Computed values

G0W0 from r2SCAN (with r2SCAN's spin-orbit coupling added) gives Sr$_5$GeSb$_2$ in Pnma, No. 62 a calculated least direct gap by G0W0 with spin-orbit coupling of 0.98 eV and a calculated excess of the least direct gap over the band gap by G0W0 with spin-orbit coupling of 0.00 eV.
r2SCAN+U gives olivine CoMgSiO$_4$ a formation energy of -2.61 eV per atom.
PET-MAD, harmonic, on a structure that the potential relaxed and DFT didn't gives AuGeNbO5 in P3 a lowest optical phonon at Γ (negative if imaginary) by a learned potential of 66 cm⁻¹, a highest phonon at Γ without the LO shift by a learned potential of 908 cm⁻¹, a lowest phonon among the waves that double the cell (negative if imaginary) by a learned potential of 30 cm⁻¹, a most imaginary phonon (negative, or 0 if there is none) by a learned potential of 0 cm⁻¹, a top of the phonon spectrum by a learned potential of 908 cm⁻¹ and a mean phonon frequency by a learned potential of 357 cm⁻¹.
r2SCAN predicts that WNbSrTe$_5$ in P4/nbm, No. 125 has a density of 6.97 g/cm³, an energy above competing phases of 320 meV/atom, a cohesive energy of 3.88 eV/atom and a states at Fermi level of 0.43 per eV per atom.
r2SCAN+rVV10 predicts that Au$_3$V$_2$P$_3$ in C2/m, No. 12 has a calculated band gap of 0.00 eV.
r2SCAN predicts that GaCuSc$_6$C$_2$ in Fm$\bar{3}$m, No. 225 has a volume of 17.9 Å³ per atom.
r2SCAN predicts that AlNiGe$_2$ in R$\bar{3}$m, No. 166 has a formation energy of -0.19 eV per atom.
r2SCAN+rVV10 gives MoZrAlS$_5$ in P1, No. 1 a calculated band gap of 0.00 eV.
r2SCAN+U predicts that CuMgV2O6 in Pna21 has a density of 4.58 g/cm³ and an energy above competing phases of 28 meV/atom.
r2SCAN+rVV10 gives Cr$_4$LiSe$_5$ in I4/m, No. 87 a largest atomic moment of 3.48 μB, a magnetisation of 0.94 T, a size of the spin polarisation at Fermi level of 100 % and a lead of parallel spins over the best other order of 4 meV per magnetic atom.
r2SCAN+rVV10 predicts that the (312) surface of ordered Hg$_{0.2}$Zn$_{0.8}$Se in I$\bar{4}$, No. 82 has a surface energy of 0.50 J/m².
r2SCAN+rVV10 predicts that ErYO2(SeO4) in P-1 has a volume of 12.7 Å³ per atom.
r2SCAN gives Na2Os2Sb5 in Fmmm (no spin) a volume of 25.7 Å³ per atom.
r2SCAN predicts that Mn$_2$WB$_2$ in Amm2, No. 38 has a net magnetic moment of 0.00 μB per atom.
r2SCAN predicts that Zn$_2$NiCa$_2$P$_3$ in P6$_3$/mmc, No. 194 has a density of 4.08 g/cm³, an energy above competing phases of 31 meV/atom, a cohesive energy of 3.64 eV/atom and a states at Fermi level of 0.25 per eV per atom.
r2SCAN predicts that HfAg$_2$GeO$_5$ in Pna2$_1$, No. 33 has a density of 7.26 g/cm³, an energy above competing phases of 39 meV/atom and a cohesive energy of 5.25 eV/atom.